First-principles data

HgK2SnTe4 (space group I-42m, tetragonal); HSEsol, of the electrons alone, at long wavelengths; optical birefringence 0.556; index of refraction 2.748
monoclinic gallia (space group C2/m), temperature: 300; Boltzmann equation in PET-MAD, on a structure that the potential relaxed and DFT didn't; relative coherence contribution to the lattice thermal conductivity at 300 K (BTE, machine-learned potential) 1.90 %; relative weight of the four-phonon channel in the scattering of phonons that carry heat, from MLIP-based Boltzmann transport at 300 K 5.4 %; phonon mean free path at 50% cumulative lattice thermal conductivity at 300 K (BTE, machine-learning potential) 50.9 nm; κ$_{lat}$ (a axis, 300 K, MLIP-BTE) 11.12 W m⁻¹ K⁻¹; κ$_{L}$ along b at 300 K (BTE, MLIP) 20.42 W m⁻¹ K⁻¹; lattice thermal conductivity κ$_{L}$ in the c direction at 300 K from the phonon BTE with a machine learning interatomic potential 15.69 W m⁻¹ K⁻¹ [lab value: Ga2O3 (β, C2/m): thermal conductivity 21 W/(m K)]
huntite-type neodymium iron borate, temperature: 300; Boltzmann equation in PET-OMat, on a structure that the potential relaxed and DFT didn't (remark: without scattering by spins); κ$_{L}$ along b at 300 K (BTE, MLIP) 3.79 W m⁻¹ K⁻¹; lattice thermal conductivity κ$_{L}$ in the c direction at 300 K from the phonon BTE with a machine learning interatomic potential 4.81 W m⁻¹ K⁻¹
orthorhombic gadolinium tungstate (space group Pbcn); r2SCAN; modulus of rigidity (G) 15 GPa; Young's modulus 40 GPa
tetragonal SrCdBi$_{2}$ (116) surface (space group I4/mmm); r2SCAN+rVV10; γ$_{surf}$ 0.7 J/m^2
Be4Se3S (space group P-4m2); r2SCAN+rVV10; κ$_{ph}$,a (300 K, r2SCAN BTE) 75.95 W m⁻¹ K⁻¹; b-axis κ$_{l}$ at T = 300 K obtained by solving the BTE with the r²SCAN functional 75.95 W m⁻¹ K⁻¹; κ$_{L}$ along c at 300 K (r2SCAN-BTE) 50.72 W m⁻¹ K⁻¹; cutoff MFP giving half of the total lattice thermal conductivity at 300 K by the BTE with the r2SCAN meta-GGA 157.7 nm; isotopically pure average lattice thermal conductivity at 300 K (r2SCAN, BTE) 100.65 W m⁻¹ K⁻¹; four-phonon contribution to the total scattering rate of heat-carrying phonons at 300 K (BTE, r2SCAN) 4.9 %
inverse Heusler Fe$_{2}$CoAl; r2SCAN; modulus of rigidity (G) 63 GPa; Young's modulus 168 GPa
MgSnP2 (space group I-42d), temperature: 300, grain: 20, mass of: P, mass: 74.9; Boltzmann equation in r2SCAN+rVV10, with P's mass set to 74.9; wave-like tunneling fraction of the lattice thermal conductivity at 300 K from the Boltzmann transport equation in r2SCAN with the mass of one element altered 0.88 %; r2SCAN BTE 4ph share of heat-carrying phonon scattering at T = 300 K with mass substitution on one element 8.9 %; phonon MFP at 50% κ$_{L}$ accumulation at 300 K from the r2SCAN BTE with the atomic mass of one element modified 251.2 nm; BTE-calculated LTC along the a axis at 300 K using r2SCAN with one element assigned a different mass 16.73 W m⁻¹ K⁻¹; b-axis lattice thermal conductivity at 300 K (BTE, r2SCAN) with the atomic mass of one element changed 16.73 W m⁻¹ K⁻¹; phonon thermal conductivity in the c direction at 300 K from the BTE with r2SCAN force constants and one element assigned a different mass 18.20 W m⁻¹ K⁻¹
BiPdSbO6 (space group P312); strained cells' levels (r2SCAN, without spin-orbit coupling); electron deformation potential 3.3 eV
tetragonal Ti$_{4}$VBi$_{2}$ (space group I4/mcm); r2SCAN; density ρ 7.64 g/cm^3; E$_{hull}$ (compound itself excluded from the hull) -3 meV atom⁻¹; energy of cohesion 4.21 eV per atom; total density of states (TDOS) at E$_{F}$ 0.85 per eV per atom
wurtz-stannite Cu$_{2}$HgSiS$_{4}$; perturbation theory (r2SCAN); high-frequency dielectric constant used as input to AMSET 8.0
rhombohedral magnesium zirconium trioxide (space group R3c); r2SCAN; theoretical direct band gap 5.31 eV